First-principles data

According to HSE06 on r2SCAN+rVV10 geometries, layered hexagonal (held flat) Al0.75Sc0.25N with Zr on 6.25% of the cation sites and compensating vacancies on 2.08% of the cation sites (clamped to the wurtzite phase's (0001) plane at -3% biaxial strain, one quasi-random Al32Sc12Zr3N48 cell) (remark: not checked against measurements) has a highest occupied level with respect to that of the wurtzite film, using the anions for alignment of 0.39 eV and a CBM relative to the wurtzite film's CBM (anion-aligned) of -0.16 eV.